First-principles data

At the transition-state theory on r2SCAN+rVV10 level, the reaction [C2H3O2]* + HfCpCl3 → Cl* + [C2H3O2]Hf(C5H5)Cl2* (HfCpCl3 = trichloro(cyclopentadienyl)hafnium) at a full inhibitor layer of acetic acid (bound by AcOH + OH* → C2H3O2* + H2O; 6.7 per nm²), less one molecule per cell, on a-HfO$_2$ with a surface OH coverage of 6.7 per nm² (1.19 nm² supercell, gas pressure 10 Pa) (remark: not checked against measurements; an unconfirmed saddle; one patch of a glass that a learned potential made; other bonds change too; with estimated vibrations) shows a log10 of the prefactor of the reaction from the adsorbed state in s⁻¹ (250 °C) of 13.1 and a log10 of the rate constant of the reaction from the adsorbed state in s⁻¹ (250 °C) of 1.0. At the transition-state theory on r2SCAN+rVV10 level, RuO4 adsorbed on clean (10$\bar{1}$0) facet of Ru (in-plane cell area 0.92 nm²) (remark: a bond of the adsorbed molecule is much longer than in the gas; r2SCAN+rVV10's magnetism here may be an artefact) shows a Arrhenius activation energy of molecular desorption (250 °C) of 7.71 eV, a log10 of the prefactor of molecular desorption in s⁻¹ (250 °C) of 17.9, a log10 of the rate constant of molecular desorption in s⁻¹ (150 °C) of -74.0, a log10 of the rate constant of molecular desorption in s⁻¹ (250 °C) of -56.4, a log10 of the rate constant of molecular desorption in s⁻¹ (350 °C) of -44.5 and a log10 of the rate constant of molecular desorption in s⁻¹ (450 °C) of -35.9. At the r2SCAN+rVV10 level, H2 adsorbed on amorphous TiO2 with 4.1 OH per nm², carrying the product of Ru(acac)2(CO)2 → Ru(acac)2(CO)* + CO (in-plane cell area 1.46 nm²) (remark: one patch of a glass that a learned potential made) shows a shortest distance from the molecule's H to the surface's H of 2.25 Å and a net Bader charge of the adsorbed molecule of 0.01 e. At the transition-state theory on optB88-vdW//r2SCAN+rVV10 level, the reaction Ru(PhEt)(Et-chd) → C16H21Ru* + H* (by C-H scission, with further changes of bonds; Ru(PhEt)(Et-chd) = (1-ethyl-1,4-cyclohexadiene)(ethylbenzene)ruthenium) on bare C54-TiSi2(001) (1.57 nm² cell, gas at 10 Pa) (remark: r2SCAN+rVV10 missed its lab check on sticking probabilities; a lower path may exist; assumes that the H is carried off; crowded by its periodic images; other bonds change too; the adsorbed molecule has a nearly broken bond; the slab has a lower form) shows a log10 of the net rate per site in s⁻¹, ignoring competing reactions (150 °C) of 3.9, a log10 of the net rate per site in s⁻¹, ignoring competing reactions (250 °C) of 4.1, a log10 of the net rate per site in s⁻¹, ignoring competing reactions (350 °C) of 4.1 and a log10 of the net rate per site in s⁻¹, ignoring competing reactions (450 °C) of 4.0. According to transition-state theory on r2SCAN+rVV10, the reaction [C2H5S]* + MoCl5 → Cl* + [C2H5S]MoCl4* at a full inhibitor layer of ethanethiol (bound by EtSH → C2H5S* + ½ H2; 5.0 per nm²) on pristine TiN(100) (1.78 nm² supercell, gas pressure 10 Pa) (remark: not checked against measurements; from a constrained structure, not a true saddle; its electronic state is in doubt; no saddle was found; the adsorbed precursor is ionized, so this holds only at about one per cell; with estimated vibrations) has a log10 of the forward rate per site in s⁻¹, ignoring the reverse reaction (400 °C) of 4.1. At the transition-state theory on r2SCAN+rVV10 level, the reaction O-H* + HfCp2Cl2 → O-Hf(C5H5)2Cl* + HCl (HfCp2Cl2 = dichlorobis(cyclopentadienyl)hafnium) on disordered RuO$_2$ adlayer on Ru(0001) with surface OH coverage of 3.8 per nm² (model of native RuOx on Ru) (1.57 nm² supercell, gas pressure 10 Pa) (remark: this method missed its lab check on sticking probabilities; a lower path may exist; includes a rearrangement of the surface; one patch of a glass that a learned potential made) shows a Arrhenius activation energy of the reaction from the adsorbed state (250 °C) of 0.63 eV, a log10 of the prefactor of the reaction from the adsorbed state in s⁻¹ (250 °C) of 13.1 and a log10 of the rate constant of the reaction from the adsorbed state in s⁻¹ (250 °C) of 7.0. According to transition-state theory on optB88-vdW//r2SCAN+rVV10, the reaction [CH3O3S]* + Ru(tmm)(CO)3 → [CH3O3S]Ru(tmm)(CO)2* + CO (Ru(tmm)(CO)3 = tricarbonyl(trimethylenemethane)ruthenium) at a full inhibitor layer of methanesulfonic acid (bound by MeSO3H → CH3SO3* + ½ H2; 5.4 per nm²), less one molecule per cell, on clean (111) facet of Cu (1.48 nm² supercell, gas pressure 10 Pa) (remark: not checked against measurements; the reference layer relaxed to a lower form; with estimated vibrations) has a log10 of the net rate per site in s⁻¹, ignoring competing reactions (150 °C) of -13.4, a log10 of the net rate per site in s⁻¹, ignoring competing reactions (250 °C) of -11.1 and a log10 of the net rate per site in s⁻¹, ignoring competing reactions (350 °C) of -9.4. At the r2SCAN+rVV10 level, the reaction C4H12NOSi* + H2 → C4H13NOSi + H* at a full inhibitor layer of bis(dimethylamino)dimethylsilane (bound by SiMe2(NMe2)2 + H* → SiC4H12N* + C2H7N; 2.0 per nm²) on amorphous MoO$_3$ with 4.1 OH/nm² (model of the native oxide on Mo) (in-plane cell area 1.46 nm²) (remark: one patch of a glass that a learned potential made) shows a Bader charge of the reacting O atom at the transition state of -1.34 e and a Bader charge of the reacting Mo atom at the transition state of 2.73 e. At the transition-state theory on ωB97M-V//r2SCAN+rVV10 level, B2H6 adsorbed on Ge(100)-2×1:H, with a single H on every dimer atom (in-plane cell area 1.28 nm²) (remark: not checked against measurements) shows a log10 of the rate constant of molecular desorption in s⁻¹ (150 °C) of 12.4, a log10 of the rate constant of molecular desorption in s⁻¹ (250 °C) of 12.8, a log10 of the rate constant of molecular desorption in s⁻¹ (350 °C) of 13.0 and a log10 of the rate constant of molecular desorption in s⁻¹ (450 °C) of 13.2. According to optB88-vdW//r2SCAN+rVV10, the reaction MoCl5 → MoCl4* + Cl* at a full inhibitor layer of butanethiol (bound by BuSH → C4H9S* + ½ H2; 6.1 per nm²) on bare Co(0001) (1.47 nm² cell) (remark: not checked against measurements; a surface atom is drawn up, over an unknown barrier; from a constrained structure, not a true saddle) has a transition-state energy (relative to the separated reactants) of 1.94 eV. At the transition-state theory on ωB97M-V//r2SCAN+rVV10 level, the reaction [C6H5N]H* + Hf(NMe2)4 → [C6H5N]Hf(NMe2)3* + HNMe2 (Hf(NMe2)4 = tetrakis(dimethylamido)hafnium) at a full inhibitor layer of aniline (bound by aniline → C6H6N* + H*; 1.4 per nm²) on SiO$_2$ (amorphous, dried, strained exposed Si, 1.4 free OH/nm²) (1.45 nm² supercell, gas pressure 10 Pa) (remark: not checked against measurements; a higher saddle may lie on the way; an unconfirmed saddle; one patch of a glass that a learned potential made; the slab has a lower form; with estimated vibrations) shows a log10 of the rate constant of the reaction from the adsorbed state in s⁻¹ (250 °C) of -2.0. According to optB88-vdW//r2SCAN+rVV10, the reaction F* + MoCl5 → Cl* + MoFCl4 on Al$_2$O$_3$ (amorphous, 7.2 surface F per nm²) (in-plane cell area 1.11 nm²) (remark: r2SCAN+rVV10 missed its lab check on barriers; includes a rearrangement of the surface; one patch of a glass that a learned potential made; other bonds change too; the adsorbed molecule has a nearly broken bond; the slab has a lower form) has an activation barrier (from the adsorbed state) of 0.34 eV. According to rev-vdW-DF2//r2SCAN+rVV10, the reaction Si-H* + Ru(PhEt)(Et-chd) → Si-Ru(Et-chd)(PhEt·H)* (Ru(PhEt)(Et-chd) = (1-ethyl-1,4-cyclohexadiene)(ethylbenzene)ruthenium) on H-passivated 4H-SiC(0001) with one H atom per top-layer Si (in-plane cell area 0.98 nm²) (remark: not checked against measurements; on the hexagonally stacked one of this polytype's two terraces) has a reaction energy (from the separated reactants to the adsorbed products) of 1.83 eV. According to HSE06-D3(BJ)//r2SCAN+rVV10, tricarbonyl(2,3-dimethylbutadiene)ruthenium adsorbed on β-Si$_3$N$_4$(0001) with 6.0 Si-H/nm² and 6.0 NH/nm² (in-plane cell area 1.50 nm²) (remark: not checked against measurements) has a molecular adsorption energy (negative if bound) of -0.73 eV. According to ωB97M-V//r2SCAN+rVV10, tetrakis(dimethylamido)zirconium adsorbed on a full inhibitor layer of butanethiol (bound by BuSH + OH* → C4H9S* + H2O; 3.0 per nm²), less one molecule per cell, on hydroxylated monoclinic ZrO$_2$($\bar{1}$11) facet bearing 4.5 bridging OH groups per square nanometer (in-plane cell area 1.33 nm²) (remark: not checked against measurements; it binds more strongly between the inhibitors) has a molecular adsorption energy (negative if bound) of -1.85 eV. According to transition-state theory on rev-vdW-DF2//r2SCAN+rVV10, the reaction Hf(NMe2)4 → C8H23HfN4* + H* (by C-H scission; Hf(NMe2)4 = tetrakis(dimethylamido)hafnium) at a full inhibitor layer of phenylphosphonic acid (bound by PhPO3H2 → PC6H6O3* + ½ H2; 2.0 per nm²) on clean (110) facet of W (1.48 nm² supercell, gas pressure 10 Pa) (remark: not checked against measurements; an unconfirmed saddle; assumes that the H is carried off; other bonds change too; the true top may be higher; with estimated vibrations) has a log10 of the net rate per site in s⁻¹, ignoring competing reactions (150 °C) of 3.3, a log10 of the net rate per site in s⁻¹, ignoring competing reactions (250 °C) of 1.4 and a log10 of the net rate per site in s⁻¹, ignoring competing reactions (350 °C) of 0.2. According to transition-state theory on r2SCAN+rVV10, tetrakis(ethylmethylamido)hafnium adsorbed on Si(100)(2×1) saturated with one NH$_2$/H pair per dimer (all NH$_2$ on one side of the row) (in-plane cell area 1.18 nm²) (remark: not checked against measurements; crowded by its periodic images) has a Arrhenius activation energy of molecular desorption (250 °C) of 0.87 eV, a log10 of the prefactor of molecular desorption in s⁻¹ (250 °C) of 21.2, a log10 of the rate constant of molecular desorption in s⁻¹ (150 °C) of 10.7 and a log10 of the rate constant of molecular desorption in s⁻¹ (250 °C) of 12.7. At the optB88-vdW//r2SCAN+rVV10 level, the reaction N-H* + MoCl5 → N-MoCl4* + HCl on θ-TaN(0001) with a complete NH layer occupying the sites of the next N layer (in-plane cell area 0.89 nm²) (remark: not checked against measurements; its electronic state is in doubt) shows a reaction energy (from the separated reactants to the separated products) of -1.81 eV. At the transition-state theory on optB88-vdW//r2SCAN+rVV10 level, the reaction Ru(EtCp)2 → C14H17Ru* + H* (by C-H scission, and then H2O leaves to the gas; Ru(EtCp)2 = bis(ethylcyclopentadienyl)ruthenium) at a full inhibitor layer of 3-hexyne (bound by hexyne + H* → C6H11*; 2.8 per nm²) on Cu$_2$O(100) model of the Cu native oxide, with 5.6 bridging OH sites per nm² (1.43 nm² supercell, gas pressure 10 Pa) (remark: not checked against measurements; from a constrained structure, not a true saddle; the highest top is that of the by-product's leaving; with estimated vibrations) shows a Arrhenius activation energy of the reaction from the adsorbed state (250 °C) of 2.35 eV, a log10 of the rate constant of the reaction from the adsorbed state in s⁻¹ (250 °C) of -8.6 and a log10 of the reaction probability per collision (250 °C) of -18.9. According to transition-state theory on rev-vdW-DF2//r2SCAN+rVV10, the reaction SiMe2(NMe2)2 → SiMe2(NMe2)* + NMe2* (SiMe2(NMe2)2 = bis(dimethylamino)dimethylsilane) on native cobalt oxide, modelled as wurtzite CoO(0001) with 5.7 bridging OH/nm² (1.40 nm² supercell, gas pressure 10 Pa) (remark: this method missed its lab check on sticking probabilities; this method nearly closes the oxide's gap) has a log10 of the reverse rate constant in s⁻¹ (250 °C) of -0.2. According to optB88-vdW//r2SCAN+rVV10, the reaction MoO2Cl2 → MoO2Cl* + Cl* at a full inhibitor layer of butanethiol (bound by BuSH → C4H9S* + ½ H2; 7.0 per nm²) on clean (111) facet of Rh (in-plane cell area 0.99 nm²) (remark: not checked against measurements; an inhibitor lifts off the surface, over an unknown barrier; an unconfirmed saddle; includes a rearrangement of the surface; its electronic state is in doubt; r2SCAN+rVV10's magnetism here may be an artefact; the inhibitors move aside, over an unknown barrier) has a transition-state energy (relative to the separated reactants) of 0.83 eV and an activation barrier (from the adsorbed state) of 1.40 eV. According to transition-state theory on optB88-vdW//r2SCAN+rVV10, the reaction [C6H6N]* + MoCl5 → Cl* + [C6H6N]MoCl4 at a full inhibitor layer of aniline (bound by aniline + OH* → C6H6N* + H2O; 4.9 per nm²), less one molecule per cell, on hydroxylated w-ZnO(0001) with 5.6 bridging OH nm⁻² (1.44 nm² supercell, gas pressure 10 Pa) (remark: not checked against measurements; from a constrained structure, not a true saddle; in the adsorbed product the ligand only bridges to the surface; its electronic state is in doubt; other bonds change too; the polar slab has an unscreened field; the reference layer relaxed to a lower form; with estimated vibrations) has a log10 of the reverse rate constant in s⁻¹ (400 °C) of -5.4. At the transition-state theory on ωB97M-V//r2SCAN+rVV10 level, the reaction Ru(cymene)(chd·H)* + H2 → RuH(cymene)* + chd·H2 on amorphous Ta$_2$O$_5$ with 4.7 OH/nm² after O-H* + Ru(cymene)(chd) → O-Ru(cymene)(chd·H)* (1.27 nm² supercell, gas pressure 10 Pa) (remark: not checked against measurements; a higher saddle may lie on the way; a lower path may exist; one patch of a glass that a learned potential made; other bonds change too; the saddle may be that of another motion; the slab has a lower form) shows a Arrhenius activation energy of the reaction from the adsorbed state (250 °C) of 1.01 eV, a log10 of the rate constant of the reaction from the adsorbed state in s⁻¹ (250 °C) of 2.0, a log10 of the reverse rate constant in s⁻¹ (250 °C) of 10.1 and a log10 of the reaction probability per collision (250 °C) of -10.8. At the rev-vdW-DF2//r2SCAN+rVV10 level, the reaction Hf(NMe2)4 → C8H23HfN4* + H* (by C-H scission; Hf(NMe2)4 = tetrakis(dimethylamido)hafnium) at a full inhibitor layer of aniline (bound by aniline → C6H6N* + H*; 2.7 per nm²), less one molecule per cell, on bare NiSi(010), in the setting Pnma, whose b is the shortest axis (1.13 nm² cell) (remark: not checked against measurements; an unconfirmed saddle; the slab has a lower form) shows a transition-state energy (relative to the separated reactants) of 0.35 eV, an activation barrier (from the adsorbed state) of 1.34 eV and a shift of the transition-state energy by the inhibitor (inhibited less uninhibited surface, each at its best site) of 2.07 eV.